- α-cristobalite SiO2(101) with an F coverage of 4.9 nm⁻², ligand transfer F* + Hacac → acac* + HF, which hands acac to a top Si atom (originally bonded to 3 O and 1 F), cell area 1.63 nm²: r²SCAN+rVV10 Bader charge of the reacting Si atom at the transition state 3.37 e, Bader charge of the reacting F atom at the transition state -0.79 e, Bader charge of the reacting H atom at the transition state 0.70 e
- a-Si3N4 with 4.3 NH2/nm² and 4.3 NH/nm², reaction [C2H3O2]* + Mo(NtBu)2(NMe2)2 → NMe2* + [C2H3O2]Mo(NtBu)2(NMe2) (Mo(NtBu)2(NMe2)2 = bis(tert-butylimido)bis(dimethylamido)molybdenum) at a full inhibitor layer of acetic acid (bound by AcOH + NH2* → C2H3O2* + NH3; 4.3 per nm²), less one molecule per cell,, supercell area of 1.16 nm²: r²SCAN+rVV10 (remark: an unconfirmed saddle; one patch of a glass that a learned potential made; the slab has a lower form) Bader charge of the reacting Si atom at the transition state 3.15 e, Bader charge of the reacting O atom at the transition state -1.45 e, Bader charge of the reacting Mo atom at the transition state 2.25 e, Bader charge of the reacting N atom at the transition state -1.21 e
- H-terminated 4H-SiC(0001) (one H per surface Si atom), etch step (*C)3SiH + HF(g) + HF(g) → (*C)3SiF + HF(g) + H2(g) (HF replacing H, with a second HF as the proton's relay), in-plane cell area of 0.98 nm²: r²SCAN+rVV10 (remark: on the hexagonally stacked one of this polytype's two terraces; charges from the smooth valence density) Bader charge of the reacting Si atom at the transition state 2.76 e